Calculated properties

| Crystal | System | Theory | Remark | Binding energy Eb of the carbon 1s level with respect to the vacuum level of the surface without adsorbates (calibrated to one measured line) [eV] |
|---|---|---|---|---|
| α-cristobalite SiO2(101) with 2.4 OSiMe3 and 2.4 OH per nm² | C atom (bonded to 3 H and Al) of intact adsorbed AlMeCl2, coverage 0.61 per nm² | PBEsol ΔSCF on r²SCAN+rVV10 geometries | its lab check passed, but had no case like this; one of several forms of this termination | 288.38 |
| amorphous HfO2 with 6.7 F per nm² | C atom (bonded to 3 H and Ga; C-Ga 1.99 Å) of intact adsorbed GaMe3, coverage 0.84 per nm² | r²SCAN ΔSCF on r²SCAN+rVV10 geometries | its lab check passed, but had no case like this; one small patch, and a learned potential made the glass; the surface is metastable, as it has a lower form | 289.18 |